DFT results

ωB97M-V//ωB97X-D3(BJ) run on gaseous PS2, name: phosphorus disulfide (remark: not checked against measurements; spin-contaminated) finished: vertical ionization energy = 9.27 eV
HSE06 hybrid DFT run on interstitial C near the interface of SiO2 on 4H-SiC(11-20), 2.2 Å into the amorphous SiO2 from interface 1, bonded to 1 O + 1 Si at charge +2, bonded to 1 O + 2 Si at charge -2, Fermi level at the VBM of 4H-SiC, against graphite (remark: one site in one model; includes a wider rearrangement of the stack; not checked against measurements) finished: formation energy (charge +1) = 3.72 eV, formation energy (charge 0) = 4.04 eV, formation energy (charge -1) = 7.59 eV
RPBE run on Ag (Fm-3m), interstitial O, in the lowest form on its migration path (remark: a doubtful electronic state; the same calculation in PBEsol missed its lab check) finished: isotropic principal value of the elastic dipole (positive if it expands the crystal) = 7.2 eV
rev-vdW-DF2//r2SCAN+rVV10 run on clean Cu2O(111) surface, reaction Cu(hfac)* + H* (on O) → Cu vacancy holding 1 H + Cu(hfac)(g) at a top Cu atom (originally bonded to 1 O), 1.24 nm² cell (remark: not checked against measurements; its electronic state is in doubt) finished: desorption energy of the etch product = 2.55 eV
r2SCAN meta-GGA run on InGaZnO4 (amorphous), Zn atom (bonded to 4 O; to 5 O without the defect; 2.44 Å from the defect) at an O vacancy holding one H (charge +1; as H on metal; the missing O was bonded to 3 In and 1 Zn; nearest metals In at 2.1 Å, In at 2.3 Å, In at 2.4 Å, Zn at 2.4 Å and Zn at 3.0 Å) (remark: such values missed their lab check; a learned potential made the glass) finished: quadrupole coupling C_Q of ⁶⁷Zn = 22.2 MHz, field-gradient asymmetry η = 0.76
scalar-relativistic PBE0 run on Pd + Sn system (two neutral atoms in free space), lowest electronic state found, classical scattering by the repulsive part of the potential, by centre-of-mass energy (remark: not checked against measurements) finished: momentum-transfer cross section (at 100 eV) = 5.32 Å², momentum-transfer cross section (at 300 eV) = 3.47 Å², momentum-transfer cross section (at 1000 eV) = 1.94 Å², momentum-transfer cross section (at 3000 eV) = 1.06 Å²
r2SCAN + Boltzmann transport with a constant mean free path run on monoclinic SrPd2Bi2 (No. 11), r2SCAN structure, axes b < a < c (remark: not checked against measurements; without dispersion, so weakly bound layers or chains may lie too far apart) finished: transverse orbital magnetoresistance Δρ/ρ (averaged over three axes, with field times mean free path at 100 T nm) = 3.3 %, transverse orbital magnetoresistance Δρ/ρ (averaged over three axes, with field times mean free path at 1000 T nm) = 62 %, longitudinal orbital magnetoresistance Δρ/ρ (averaged over three axes, with field times mean free path at 100 T nm) = 1.7 %, longitudinal orbital magnetoresistance Δρ/ρ (averaged over three axes, with field times mean free path at 1000 T nm) = 23 %
RPBE//rev-vdW-DF2 run on reaction Ru(EtCp)(dmpd)* → Ru(EtCp)* + dmpd* on Ru(0001) precovered with 10.1 H per nm², 1.59 nm² cell, dmpd: 2,4-dimethylpentadienyl (remark: the search may have missed a lower arrangement of the layer; any barrier to entering the layer is left out; only an estimate, as no saddle converged; further bonds break past the saddle) finished: energy of the transition state relative to the gas-phase reactant = 1.78 eV
HSE06 hybrid DFT run on an O vacancy near the interface of orthorhombic Hf0.5Zr0.5O2(100) on amorphous SiO2, 5.8 Å into the amorphous SiO2 from interface 2, at a site bonded to 2 Si (remark: one site in one model) finished: net spin moment (charge state +2) = 0.00 μB, shortest distance across the vacancy, Si-Si (charge state +2) = 3.68 Å
transition-state theory with Eckart tunneling on PBE0-D3(BJ)//ωB97X-D3(BJ) run on gas-phase reaction of Ru(dmbd)(CO)2 with CH4 yielding RuH(dmbd)(CH3)(CO)2 via oxidative addition, dmbd: 2,3-dimethylbutadiene (remark: the same calculation in ωB97M-V missed its lab check on rates; may be far slower at low pressure) finished: log10 of the rate constant in cm³ molecule⁻¹ s⁻¹ (100 °C, high-pressure limit) = -22.0, log10 of the rate constant in cm³ molecule⁻¹ s⁻¹ (200 °C, high-pressure limit) = -20.1, log10 of the rate constant in cm³ molecule⁻¹ s⁻¹ (300 °C, high-pressure limit) = -18.9, log10 of the rate constant in cm³ molecule⁻¹ s⁻¹ (400 °C, high-pressure limit) = -18.0
ωB97M-V/SMD//B3LYP-D4 with no outer waters run on [VOF5]²⁻ dianion in the aqueous phase, octahedral, singlet finished: HOMO energy = -11.093 eV, LUMO energy (may be a diffuse state) = -0.689 eV, continuum solvation energy = -871.0 kJ/mol, dipole moment (about the center of mass) = 3.13 D
PBEsol ΔSCF on r2SCAN geometries run on monoclinic HfO2(010) between Mo(110) electrodes, O atom (bonded to 4 Hf at 2.08 to 2.17 Å; 4.1 Å into the monoclinic HfO2(010) from the electrode's outer plane) in a stack (remark: atoms' shifts narrowly missed their lab check; one small model of the interface; the shift's zero is unsure by a few tenths of an eV) finished: core-level O 1s binding-energy shift (relative to the mean line 3 to 5.5 Å from the metal in the monoclinic HfO2(010)) = 0.38 eV, initial-state part of the O 1s shift (relative to the mean line 3 to 5.5 Å from the metal in the monoclinic HfO2(010)) = 0.29 eV, final-state (screening) part of the O 1s shift (relative to the mean line 3 to 5.5 Å from the metal in the monoclinic HfO2(010)) = 0.09 eV
r2SCAN meta-GGA run on Ga-Zn-O in the amorphous phase (Ga:Zn at. ratio 1:2), Ga atom (bonded to 5 O; 3.50 Å from the defect) at interstitial H (charge -1; as H on metal; nearest metals Ga at 1.6 Å, Zn at 1.8 Å, Zn at 2.8 Å, Ga at 2.9 Å and Ga at 2.9 Å) (remark: such values missed their lab check; a learned potential made the glass; usually not the lowest form at this charge; the sign means little, as η is near 1) finished: quadrupole coupling C_Q of ⁷¹Ga = -20.4 MHz, field-gradient asymmetry η = 0.99
HSE06-D3(BJ)//r2SCAN+rVV10 run on otherwise H-covered Si(110), reaction CH3* + H* → CH4(g) (recombinative desorption) at two top atoms that surface each other across a trough (Si-CH3 and Ge-H), 1.25 nm² cell (remark: its k-points omit Γ, so the gap may be too wide) finished: calculated gap of the thin slab with its surface states (before the step) = 2.50 eV, highest occupied level of the slab (before the step, relative to vacuum) = -5.41 eV, lowest unoccupied level of the slab (before the step, relative to vacuum) = -2.92 eV, calculated gap of the thin slab with its surface states (at the transition state) = 1.87 eV, calculated gap of the thin slab with its surface states (after the step, with any gaseous product gone) = 1.42 eV, highest occupied level of the slab (after the step, with any gaseous product gone, relative to vacuum) = -5.24 eV
r2SCAN with semicore states run on amorphous In-Ga-Zn oxide (In:Ga:Zn = 1:2:1), O atom (bonded to 2 Ga and 1 Zn at 1.82 to 1.97 Å), defect-free, quenched sample 4 (remark: such values missed their lab check; a learned potential made the glass) finished: quadrupole coupling C_Q of ¹⁷O = 5.25 MHz
transition-state theory on optB88-vdW//r2SCAN+rVV10 run on amorphous Si3N4 with 4.3 NH2 and 4.3 NH per nm², bis(cyclopentadienyl)ruthenium adsorbed on a full inhibitor layer of butanal (bound by butanal → C4H8O*; 0.9 per nm²), 1.16 nm² cell (remark: not checked against measurements; one patch of a glass that a learned potential made; the slab has a lower form; with estimated vibrations) finished: Arrhenius activation energy of molecular desorption (250 °C) = 0.95 eV, log10 of the rate constant of molecular desorption in s⁻¹ (150 °C) = 4.9, log10 of the rate constant of molecular desorption in s⁻¹ (250 °C) = 7.1, log10 of the rate constant of molecular desorption in s⁻¹ (350 °C) = 8.6
r2SCAN on r2SCAN+rVV10 geometries run on dried amorphous SiO2, with strained, exposed Si and 1.4 free OH per nm², N atom (bonded to 2 H and N, and to Si of the surface) of intact adsorbed N2H4, coverage 0.69 per nm² (remark: one small patch, and a learned potential made the glass; the surface is metastable, as it has a lower form) finished: Bader charge of N (ground state) = -1.00 e, Bader charge of N (with the core hole, counting its charge) = -1.10 e, adsorbate's gain of Bader electrons with the core hole (which overstates the charge transfer) = 0.15
HSE06 hybrid DFT run on rhombohedral BaTiO3, Fe(Ba) center (remark: this method missed its lab check on levels) finished: zero phonon line (hole capture at charge 0) = 2.21 eV, relaxation energy (hole capture at charge 0) = 1.75 eV, mean phonon energy (hole capture at charge 0) = 45 meV, lower bound on the Huang Rhys factor (hole capture at charge 0) = 38.7, classical barrier to nonradiative capture (hole capture at charge 0) = 0.03 eV
ωB97X-D3(BJ) run on product complex for the gas-phase ligand-exchange reaction Pt(CH2CHCH2)2 + Al(CH3)3 → Pt(CH2CHCH2)(CH3) + Al(CH2CHCH2)(CH3)2, singlet finished: entropy at 298 K and 1 bar relative to the separated reactants = -188.3 J/(mol K), Pt-Al distance (additional bond between the two reactants) = 2.57 Å, Pt-Al Mayer bond order (additional bond between the two reactants) = 0.41, total Hirshfeld charge on the first reactant's atoms = 0.21 e
HSE06 (relaxed in HSE06) run on an O vacancy holding one H in amorphous In-Ga oxide (In:Ga = 1:5), mean over sites (remark: a learned potential made the glass; not checked against measurements) finished: lowest single-hop barrier (charge +1, H moves among the metals) = 1.47 eV, lowest single-hop barrier (charge +1, from H on metal to a hydroxyl) = 1.34 eV
RPBE//r2SCAN+rVV10 run on (10-14) facet of FeCl2, reaction Fe(CO)* + 2 Cl* → Fe vacancy + FeCl2(CO)(g) at a top Fe atom (originally bonded to 5 Cl), 1.50 nm² cell (remark: not checked against measurements; another spin state is close in energy; includes a rearrangement of the surface; its electronic state is in doubt; the vacancy's form may be peculiar to r2SCAN+rVV10) finished: desorption energy of the etch product = -0.30 eV
RPBE//rev-vdW-DF2 run on AlCl3F(ads) → AlCl3(ads) + F(ads) on Al-terminated γ-TiAl(110) (remark: this method puts whole depositions too far uphill) finished: reaction energy (each species adsorbed separately) = -0.02 eV
r2SCAN meta-GGA run on wurtzite GaN with 16.7% Mg and 16.7% Si on the cation sublattice, (0001) film at -2% biaxial strain, one quasi-random Ga32Mg8Si8N48 cell (remark: not checked against measurements) finished: longitudinal sound speed along c at open circuit = 8.71 km/s
HSE06 on r2SCAN geometries run on a-InGaZnO (In:Ga:Zn = 4:2:3), Ga atom (bonded to 4 O; 3.48 Å from the defect) at an O vacancy holding two H (charge 0; as two H on metals; the missing O was bonded to 3 In; nearest metals In at 2.0 Å, In at 2.2 Å, In at 2.3 Å, Ga at 3.0 Å and Zn at 3.1 Å) (remark: such values missed their lab check; a learned potential made the glass) finished: quadrupole coupling C_Q of ⁷¹Ga = 20.7 MHz
r2SCAN meta-GGA run on In-Zn-O in the amorphous phase (In:Zn at. ratio 1:5), metal with the most spin at an O vacancy (charge +1) (remark: not checked against measurements; a learned potential made the glass; the isotropic part lacks core polarization; such forms are almost never the stable ones; most sites may ionize in a larger cell) finished: isotropic ⁶⁷Zn hyperfine coupling (mean over 6 sites where that is Zn) = 202 MHz, isotropic ⁶⁷Zn hyperfine coupling (lowest of 6 sites where that is Zn) = 108 MHz, isotropic ⁶⁷Zn hyperfine coupling (highest of 6 sites where that is Zn) = 321 MHz, scatter (1σ) of the isotropic ⁶⁷Zn hyperfine coupling (over 6 sites where that is Zn) = 90 MHz
B2GP-PLYP-D3(BJ)//ωB97X-D3(BJ) run on gas-phase dissociative electron attachment e⁻ + EtCOMe → CH3CHC(O)CH3 + H⁻, parent molecule: 2-butanone (remark: not checked against measurements) finished: thermochemical threshold energy at 0 K = 3.27 eV
r2SCAN+rVV10 run on unsupported slab model of β-Ga2O3(-201) built from 6 cation layers of the C2/m crystal, indexed on a 12.2 × 3.0 × 5.8 Å cell, 2×1 cell, with 2 × (O replaced by NH) on each face per 45 Å² cell (remark: not checked against measurements) finished: mean cation Bader charge in cation layer 1 (counted from the surface, mean of both faces) = 1.86 e, mean cation Bader charge in cation layer 2 (counted from the surface, mean of both faces) = 1.92 e, mean cation Bader charge in cation layer 3 (counted from the surface, mean of both faces) = 1.95 e
r2SCAN meta-GGA run on monoclinic ZrO2 (No. 14), F(O)-N(O), charge 0, on the O site with 3 Zr at 2.05 to 2.16 Å and the O site with 4 Zr at 2.15 to 2.27 Å, atom: N with 4 Zr at 2.12 to 2.22 Å, 1 F at 2.55 Å and 3 O at 2.65 to 2.73 Å, part of the defect finished: Bader charge of N (ground state) = -1.69 e
scalar-relativistic r2SCAN run on Ne + Cr system (two neutral atoms in free space), lowest electronic state found, spin-unrestricted finished: net number of unpaired spins (0.4 Å apart) = 0.00, net number of unpaired spins (0.45 Å apart) = 0.00, net number of unpaired spins (0.5 Å apart) = 0.00, net number of unpaired spins (0.6 Å apart) = 0.00, net number of unpaired spins (0.7 Å apart) = 0.00, net number of unpaired spins (0.8 Å apart) = 0.00
ωB97M-V/SMD//B3LYP-D4 run on aqueous cleavage of the Si-Si bond of SiH(OSiH3)(SiH3)-SiH3 (a cluster model of silicon's native oxide) by F⁻, 3 further explicit waters, etchant at 1 mol/L, associative path (remark: this method missed its lab check; no saddle was found, so a constrained structure stands in for it) finished: Gibbs energy of the first transition state relative to the separated reactants (Si-F forms, 25 °C) = 46.5 kJ/mol, Gibbs energy of the second transition state relative to the separated reactants (Si-Si breaks, 25 °C) = 59.4 kJ/mol, Gibbs energy of the third transition state relative to the separated reactants (Si-O forms, 25 °C) = 62.1 kJ/mol
HSE06//r2SCAN+rVV10 run on AlN(10-10) slab with 3.2 HBr per nm² adsorbed on its originally bare surface, reaction HBr(g) → HBr(surface, split or whole), 0.93 nm² cell (remark: not checked against measurements) finished: mean reaction energy (from zero up to this coverage) = -3.32 eV, mean reaction energy (from 2.2 per nm² up to this coverage) = -3.02 eV
r2SCAN meta-GGA run on wurtzite AlN with Be on 12.5% of the cation sites and Sn on 12.5% of the cation sites, stress-free, one quasi-random Al36Be6Sn6N48 cell (remark: the same calculation in r2SCAN+rVV10 missed its lab check) finished: optical permittivity perpendicular to c = 4.61, optical permittivity along c = 4.86